r2SCAN gives ZrPd14Ag (P4/mmm) a plasma energy ħω_p of 4.39 eV, a √⟨v_F²⟩ of 3.49 ×10⁵ m/s, a product of electrical resistivity ρ and carrier mean free path λ of 10.7 ×10⁻¹⁶ Ω m², a minimum plasma frequency of 3.78 eV, a maximum plasma frequency of 4.67 eV and a ρλ product along the best axis of 9.84 ×10⁻¹⁶ Ω m².

r²SCAN+rVV10 predicts that thallium beryllium neptunium chloride (TlBe$_{2}$NpCl$_{8}$) (R-3) has an energy separation to the next valence band of the same spin of 0.11 eV and a ΔE to VB top of opposite spin of 1.49 eV.

r2SCAN gives the Mg-Ni-Ga compound Mg$_{2}$NiGa$_{8}$ (P4/mmm) a minimum Ni–Ga interatomic distance of 2.46 Å, a first-neighbor distance r(Ga–Ga) of 2.66 Å and a minimum Mg–Ga interatomic distance of 2.88 Å.

r²SCAN+U gives Li4PbMnO6 (C2) a hole effective mass m$_{h}$* at 2° from [001] of 1.9 m₀, an effective hole mass parallel to b of 2.6 m₀ and a valence-band hole effective mass at an angle of 2° to the reciprocal axis a* of 4.7 m₀.

r²SCAN shifted to the HSE06 gap gives strontium gallium vanadium oxide (Sr$_{2}$GaVO$_{6}$) (Fm-3m) a photon energy hν at the 10 per micron onset of direct absorption of 3.51 eV, a coefficient of direct absorption for 589 nm light of 0.00 per μm and an ideal PCE at 0.5 μm absorber thickness (direct transitions only) of 4.5 %.

r²SCAN+rVV10 gives K$_{2}$AsTe$_{2}$ (Pnma) a m$_{e}$* of 0.51 m₀.

r2SCAN gives Sc4PSe3 (I4/mmm) a N_3d(E$_{F}$) of Sc in states/(eV·Sc atom) of 0.71, a N_3p(E$_{F}$) of P in states/(eV·P atom) of 0.050 and a N_4p(E$_{F}$) of Se in states/(eV·Se atom) of 0.048.

r2SCAN predicts that the Sr-Ru-Zn compound SrRuZn$_{3}$ (C2/m) has an ε′(633 nm) of 0.93 and an imaginary part of the dielectric constant at a wavelength of 633 nm of 16.

HSE06 gives Ce$_{2}$SiO$_{4}$Se (Pbcm) a maximum absolute local magnetic moment on Ce (atomic-sphere integration) of 0.96 μ_B.

r2SCAN predicts that the Zr-Nb-Ru compound Zr$_{3}$NbRu$_{4}$ (Pmmm) has an unscreened free-electron (Drude) plasma energy of 4.44 eV, a lowest of the three principal unscreened plasma energies of 3.52 eV, a position of the lowest plasmon resonance of 11.60 eV, a solar absorptance α$_{s}$ (opaque) of 43 %, a visible transmittance T$_{vis}$ at a film thickness of 10 nm of 18 % and an energy width ΔE of the hyperbolic window of 0.00 eV.

r2SCAN gives Na3AsS4 (I-43m) a distance to the convex hull of 0.0 meV/atom, an atomization energy per atom of 3.16 eV atom⁻¹ and a theoretical density of 2.59 g/cm3.

r²SCAN+rVV10 predicts that K$_{2}$IrBr$_{2}$Cl$_{4}$ (I4/mmm) has an average volume per atom of 26.2 Å^3/atom.